First-principles data

Crystal & Functional & Remark & Result \\
\hline
CdSe (10-10) with a Eu overlayer & r2SCAN with HSE06 band edges & this method failed a lab check: a barrier's change between two contacts on one III–V crystal; this method failed a lab check: a barrier's change between two nitrides or other such compounds on Si or Ge & n-type barrier height -0.724 eV; p-type barrier height 2.14 eV \\
CdSe (10-10) with a Hf3Si2 overlayer & r2SCAN with HSE06 band edges & this method failed a lab check: a barrier's change between two contacts on one III–V crystal; this method failed a lab check: a barrier's change between two nitrides or other such compounds on Si or Ge & n-type barrier height -0.0785 eV; p-type barrier height 1.49 eV \\
film of Ir (001) on YTaO4 (010) & r2SCAN+rVV10 with HSE06 band edges & - & n-type barrier height 1.57 eV \\
HfRu (110)/MgAl2O4 (110) interface & r2SCAN+rVV10 with HSE06 band edges & this method failed a lab check: a barrier's change between two metals on one substrate & n-type barrier height 2.58 eV; p-type barrier height 4.69 eV \\
TiAl (101)/hexagonal GaN (11-20) interface & r2SCAN+rVV10 with HSE06 band edges & this method failed a lab check: a barrier's change between two metals on one substrate & n-type barrier height 1.07 eV; p-type barrier height 2.13 eV \\
SiGe (110) with a Re overlayer & r2SCAN with HSE06 band edges & - & n-type barrier height 0.596 eV; p-type barrier height 0.438 eV \\
TaB2 (10-11)/InF3 (10-14) interface, lattice match 2 & r2SCAN+rVV10 with HSE06 band edges & this method failed a lab check: a barrier's change between two metals on one substrate & n-type barrier height 1.14 eV; p-type barrier height 5.30 eV \\
SrSn2As2 (0001)/BaTiF6 (11-20) interface & r2SCAN+rVV10 with HSE06 band edges & this method failed a lab check: a barrier's change between two metals on one substrate & n-type barrier height 0.625 eV; p-type barrier height 6.01 eV \\
FeAl3Si2 (001)/cubic CuI (100) interface & r2SCAN+rVV10 with HSE06 band edges & this method failed a lab check: a barrier's change between two metals on one substrate & n-type barrier height 1.84 eV; p-type barrier height 0.714 eV \\
CrO2 (100)/tetragonal GeO2 (100) interface & r2SCAN+rVV10 with HSE06 band edges & this method failed a lab check: a barrier's change between two metals on one substrate & n-type barrier height 2.28 eV; p-type barrier height 1.47 eV \\
Y (0001)/single-layer Sb2Te3 contact & r2SCAN+rVV10 with HSE06 band edges & the sheet didn't stay whole; this method failed a lab check: a barrier's change between two contacts, against spectra & n-type barrier height 0.0997 eV; p-type barrier height 0.634 eV \\
film of Pd (111) on baddeleyite-structured ZrO2 (001) & r2SCAN+rVV10 with HSE06 band edges & - & n-type barrier height 1.78 eV \\